First-principles data

Crystal  Symmetry  System  Theory  avg. screening shift (C 1s) [eV]
boron carbide (B4C)  #8  element: C  DFT (r2SCAN)  0.13